compound  symmetry  system  method  remark  result
orthorhombic ordered Ta0.625Nb0.375N  Amm2, #38  -  optB88-vdW  -  calculated bandgap 0.00 eV
TiNb2CN2  I4/mmm  (110) surface, 6.5 Å film  r²SCAN  -  density of states N(E) averaged over approximately EF ± 0.2 eV 0.442 states/eV per atom
monoclinic Hf2CsBr9  P2/c, #13  S_Br (site 2 of 5), 1 of 36 replaced  r2SCAN+D3(BJ)  -  M_tot per cell 1 Bohr magnetons; largest single-site spin moment (m_max) 0.615 Bohr magnetons
rhombohedral LaFAt2  R3m, #160  Cl_At (site 1 of 2), 1 of 14 replaced  rVV10  -  calculated largest Eg near the Fermi energy 2.014 eV; calculated electronic gap between occupied and empty levels 2.014 eV
SrRhAs  P213  (001) surface, 13.0 Å film  r2SCAN+SOC  -  surface energy γ 1.06 J/m^2
CoPdPt7  Fmm2  -  PET-OMat-S (machine-learned potential)  -  G_VRH 65.04 GPa; VRH Young's modulus 177.5 GPa; highest zone-center phonon frequency of the computed cell 195.4 cm^-1; Hill-averaged Poisson ratio 0.364; longitudinal wave speed cL in a polycrystal 4.042 km s⁻¹; transverse elastic wave velocity in the polycrystal 1.867 km s⁻¹
monoclinic SnGaInAu3  P21/m, #11  -  r²SCAN  -  density of states N(E) averaged over approximately EF ± 0.4 eV 0.325 states/eV per atom
CoNiAs  F-43m  (110) surface, 5.7 Å film  WC  doubtful: it includes the strain energy of another functional's geometry  surface energy γ 1.70 J/m^2
double perovskite NbAlSr2O6  -  Se_Al, 1 of 4 replaced  optB88-vdW  doubtful  M_tot per cell 0.261 Bohr magnetons; largest single-site spin moment (m_max) 0.079 Bohr magnetons
tetragonal AlZnBaSi2  I-4m2, #119  V_Si^{0}, supercell size: 25 atoms  HSE06  -  density of states N(E) averaged over approximately EF ± 0.4 eV 0.294 states/eV per atom
orthorhombic W10Nb4MoTa  Amm2, #38  -  SOGGA  -  density of states N(E) averaged over approximately EF ± 0.4 eV 0.472 states/eV per atom
rhombohedral Al6N5P  R3, #146  -  r²SCAN  -  median ħω of optical transitions 7.852 eV
orthorhombic Ga4CoRu3La2  C222, #21  Cu_Ru (site 2 of 3), 1 of 9 replaced  r2SCAN+SOC  doubtful: the average over energy may be far from the value at the Fermi level itself, and can even change the other way  density of states N(E) averaged over approximately EF ± 0.4 eV 0.537 states/eV per atom
trigonal TiW2SiC4  P3m1, #156  -  LDA  doubtful: it includes the strain energy of another functional's geometry  formation enthalpy 0.21 eV per atom
tetragonal AgPd2Sr2  P4/mbm, #127  (100) facet, slab thickness = 11.1 Å  r²SCAN  -  average nearest-neighbor distance ⟨dNN⟩ 2.850 angstrom; slab thickness between the outermost nuclei 10.38 angstrom; shortest interatomic distance 2.672 angstrom
tetragonal GaNi7As2  I4/mmm, #139  -  PET-OMat-S (machine-learned potential)  -  incompressibility 161 GPa